Calculated properties

Compound, Space group, Case, Method, γ_surf [J/m^2]
Ba4LaO4, I4/m, (112) surface, r2SCAN, 0.27
Ti4AlC3, P63/mmc, (0001) surface, r2SCAN, 2.13